Simulation summary

At the r2SCAN shifted to the HSE06 gap level, Rb₃LiPu₂O₉ (P-3m1) shows a calculated E_onset − Eg of 0.04 eV, a photon energy hν at the 10 per micron onset of direct absorption of 3.09 eV, a direct-transition absorption coefficient α(589 nm) of 0.00 per μm and an ideal solar conversion efficiency of a 0.5 micron thick PV cell without phonon-assisted absorption of 7.9 %.
At the r2SCAN+U shifted to the HSE06 gap level, TaMo₂O₆ (P4₂nm) shows a calculated E_onset − Eg of 0.17 eV, a photon energy hν at the 10 per micron onset of direct absorption of 1.61 eV, a direct-transition absorption coefficient α(589 nm) of 31 per μm and an ideal solar conversion efficiency of a 0.5 micron thick PV cell without phonon-assisted absorption of 27.5 %.
According to r2SCAN+rVV10 shifted to the HSE06 gap, K2Sc2USe6 (C2/m) has a calculated E_onset − Eg of 0.10 eV, a photon energy hν at the 10 per micron onset of direct absorption of 3.52 eV, a direct-transition absorption coefficient α(589 nm) of 0.00 per μm and an ideal solar conversion efficiency of a 0.5 micron thick PV cell without phonon-assisted absorption of 9.4 %.
At the r2SCAN shifted to the HSE06 gap level, Na2PbRu3O8 (R3m) shows a calculated E_onset − Eg of 0.18 eV, a photon energy hν at the 10 per micron onset of direct absorption of 1.53 eV, a direct-transition absorption coefficient α(589 nm) of 30 per μm and an ideal solar conversion efficiency of a 0.5 micron thick PV cell without phonon-assisted absorption of 28.7 %.
At the r2SCAN+U shifted to the HSE06 gap level, MnP₄O₁₂ (P2₁) shows a calculated E_onset − Eg of 0.45 eV, a photon energy hν at the 10 per micron onset of direct absorption of 3.41 eV, a direct-transition absorption coefficient α(589 nm) of 0.00 per μm and an ideal solar conversion efficiency of a 0.5 micron thick PV cell without phonon-assisted absorption of 4.5 %.
According to r2SCAN+U shifted to the HSE06 gap, K2NaMoO4 (I-4) has a calculated E_onset − Eg of 0.15 eV, a photon energy hν at the 10 per micron onset of direct absorption of 5.18 eV, a direct-transition absorption coefficient α(589 nm) of 0.00 per μm and an ideal solar conversion efficiency of a 0.5 micron thick PV cell without phonon-assisted absorption of 9.2 %.
According to r2SCAN shifted to the HSE06 gap + spin-orbit coupling, RbBiSnS₃ (P2₁/m) has a calculated E_onset − Eg of 0.20 eV, a photon energy hν at the 10 per micron onset of direct absorption of 2.57 eV, a direct-transition absorption coefficient α(589 nm) of 6.0 per μm and an ideal solar conversion efficiency of a 0.5 micron thick PV cell without phonon-assisted absorption of 24.0 %.
At the r2SCAN+rVV10 shifted to the HSE06 gap level, KCuUSe₃ (Cmcm) shows a calculated E_onset − Eg of 0.25 eV, a photon energy hν at the 10 per micron onset of direct absorption of 2.42 eV, a direct-transition absorption coefficient α(589 nm) of 0.00 per μm and an ideal solar conversion efficiency of a 0.5 micron thick PV cell without phonon-assisted absorption of 14.7 %.
According to r2SCAN shifted to the HSE06 gap, Na₅NpS₅ (C2/m) has a calculated E_onset − Eg of 0.06 eV, a photon energy hν at the 10 per micron onset of direct absorption of 2.30 eV, a direct-transition absorption coefficient α(589 nm) of 2.8 per μm and an ideal solar conversion efficiency of a 0.5 micron thick PV cell without phonon-assisted absorption of 23.4 %.
At the r2SCAN+U shifted to the HSE06 gap level, Na₃Ni₅O₁₀ (P-1) shows a calculated E_onset − Eg of 0.08 eV, a photon energy hν at the 10 per micron onset of direct absorption of 2.68 eV, a direct-transition absorption coefficient α(589 nm) of 0.00 per μm and an ideal solar conversion efficiency of a 0.5 micron thick PV cell without phonon-assisted absorption of 18.1 %.
At the r2SCAN+rVV10 shifted to the HSE06 gap level, MgGa₂TeSe₃ (P1) shows a calculated E_onset − Eg of 0.12 eV, a photon energy hν at the 10 per micron onset of direct absorption of 3.27 eV, a direct-transition absorption coefficient α(589 nm) of 0.00 per μm and an ideal solar conversion efficiency of a 0.5 micron thick PV cell without phonon-assisted absorption of 8.1 %.
At the r2SCAN+rVV10 shifted to the HSE06 gap level, Rb₄CeNp₃S₈ (R-3m) shows a calculated E_onset − Eg of 0.17 eV, a photon energy hν at the 10 per micron onset of direct absorption of 2.17 eV, a direct-transition absorption coefficient α(589 nm) of 8.3 per μm and an ideal solar conversion efficiency of a 0.5 micron thick PV cell without phonon-assisted absorption of 26.2 %.
According to r2SCAN+rVV10 shifted to the HSE06 gap, C₁₁H₁₀F₂O₂ (P-1) has a calculated E_onset − Eg of 0.07 eV, a photon energy hν at the 10 per micron onset of direct absorption of 3.37 eV, a direct-transition absorption coefficient α(589 nm) of 0.00 per μm and an ideal solar conversion efficiency of a 0.5 micron thick PV cell without phonon-assisted absorption of 1.9 %.
At the r2SCAN shifted to the HSE06 gap level, EuZnAsH (P3m1) shows a calculated E_onset − Eg of 0.57 eV, a photon energy hν at the 10 per micron onset of direct absorption of 1.80 eV, a direct-transition absorption coefficient α(589 nm) of 32 per μm and an ideal solar conversion efficiency of a 0.5 micron thick PV cell without phonon-assisted absorption of 18.3 %.
At the r2SCAN+rVV10 shifted to the HSE06 gap level, Hg2SnCl2 (R-3m) shows a calculated E_onset − Eg of 0.06 eV, a photon energy hν at the 10 per micron onset of direct absorption of 2.43 eV, a direct-transition absorption coefficient α(589 nm) of 2.7 per μm and an ideal solar conversion efficiency of a 0.5 micron thick PV cell without phonon-assisted absorption of 27.9 %.
At the r2SCAN shifted to the HSE06 gap level, BaNiIO6 (P312) shows a calculated E_onset − Eg of 0.14 eV, a photon energy hν at the 10 per micron onset of direct absorption of 2.37 eV, a direct-transition absorption coefficient α(589 nm) of 0.00 per μm and an ideal solar conversion efficiency of a 0.5 micron thick PV cell without phonon-assisted absorption of 10.9 %.